{"compound": "ZrTiSi₂(1 0 0) surface", "space_group": "No. 31", "system": "5.6 Å film", "method": "DFT (PBE)", "surface energy γ [J/m2]": 1.81}
{"compound": "HfZr₂N₃(101̄0) surface", "space_group": "No. 164", "system": "8.3 Å film", "method": "DFT (PBEsol)", "average nearest-neighbor distance [Å]": 2.140, "height difference between the highest and lowest nuclei in the film [Å]": 7.029, "minimum interatomic distance [Å]": 2.021}
{"compound": "beta-Si3N4", "space_group": "P63/m", "system": "S substituting for N (site 1 of 2), 1 in 24", "method": "DFT-LDA", "remark": "doubtful: it includes the strain energy of another functional's geometry", "substitution energy [eV]": 5.86}
{"compound": "Y2Re4SiGeC2", "space_group": "Amm2", "method": "PET-OMat-S (machine-learned potential)", "remark": "doubtful: the cell and its end members may not have kept one structure", "formation energy referenced to the Cmcm phases of YRe₂SiC and YRe₂GeC [meV/atom]": -1.156}
{"compound": "InGaO₃(0001) surface", "space_group": "No. 148", "system": "14.1 Å film", "experiment": "bulk InGaO3 (β-Ga2O3 type, C2/m): band gap = 3.3 eV (approximate)", "method": "PBE+D3", "calculated energy band gap [eV]": 1.74}
{"compound": "Pt3LiPd", "space_group": "P2/m", "method": "DFT (PBEsol)", "formation enthalpy [eV/atom]": -0.30}
{"compound": "GaAlO₃(112̄0) surface", "space_group": "No. 161", "system": "7.3 Å film", "method": "RPBE", "remark": "doubtful: it includes the strain energy of another functional's geometry", "surface energy γ [J/m2]": 1.46}
{"compound": "InGa4P3As2", "space_group": "Cm", "system": "(010) surface, 5.9 Å film", "method": "DFT-LDA", "IP [eV]": 5.29}
{"compound": "Ga₃Al₂P₄As(0 1 0) surface", "space_group": "No. 8", "system": "5.8 Å film", "method": "r2SCAN meta-GGA", "IP [eV]": 5.69}
{"compound": "pyrite CuS₂(0 0 1) surface", "system": "5.7 Å film", "method": "DFT (PBEsol)", "workfunction [eV]": 5.33}
{"compound": "hexagonal ReB₂", "system": "neutral O in an interstitial position (Oᵢ), 54-atom cell", "method": "r2SCAN meta-GGA", "density of electronic states g(E) within roughly 0.4 eV on either side of the Fermi level [states/eV per atom]": 0.192}
{"compound": "RuAl", "space_group": "No. 166", "system": "substitutional Ge on the Al site (Ge_{Al}), under -1.5% of biaxial strain in the (111) plane, 1 in 16", "method": "DFT (PBE)", "remark": "doubtful: it includes the strain energy of another functional's geometry", "substitution energy [eV]": 0.48}
{"compound": "Pt₄Pd(1 0 0) surface", "space_group": "No. 12", "system": "8.0 Å film", "method": "r2SCAN meta-GGA", "remark": "doubtful: it includes the strain energy of another functional's geometry", "surface energy γ [J/m2]": 1.97}
{"compound": "rock-salt ZrC", "space_group": "Fm-3m", "system": "(001) surface, 14.0 Å film", "experiment": "ZrC (Fm-3m): work function = 3.8 eV", "method": "DFT-LDA", "workfunction [eV]": 4.29}
{"compound": "BiGaO₃(0 0 1) surface", "space_group": "No. 12", "system": "6.9 Å film", "method": "DFT (PBE)", "calculated energy band gap [eV]": 2.25}
{"compound": "K₅NaSb₂O₈", "space_group": "No. 3", "method": "DFT (PBEsol)", "atomic volume [Å3/atom]": 15.9}